tetragonal Sc2PdSb3 (space group P-4m2), +1.5% biaxial strain in the (001) plane by SCAN+rVV10 → V/N 23 Å³/atom
triclinic Mg3Zn3S5Se (space group P1) by HSE → V/N 22 Å³/atom
tetragonal Ag2Cu2O3 (space group I4_1/amd), at 6 GPa by GGA-PBEsol (remark: doubtful) → DOS within ~0.4 eV of EF 0.423 states/eV per atom, maximum spin magnetic moment on a single atom 0.124 μ_B
tetragonal NbPd2Al (space group P4/mmm) by r²SCAN → θD^el 393.1 K
trigonal Sn3Ge2Si3 (space group P3m1) by r²SCAN → E_form 0.2 eV atom⁻¹
cubic Xe (space group Im-3m) by r2SCAN+D4 → structural energy difference ΔE relative to the fcc phase 7.48 meV atom⁻¹
hexagonal ZnZrPd2 (space group P6_3/mmc) by GGA-PBEsol (remark: without LO-TO splitting) → maximum zone-center phonon frequency (no LO-TO splitting) 225 cm-1
tetragonal TaTiMoPd (space group P4mm), +1.5% shear strain between [100] and [001] by HSE → DOS within ~0.2 eV of EF 0.488 states/eV per atom, average vF 4.984 10⁵ m/s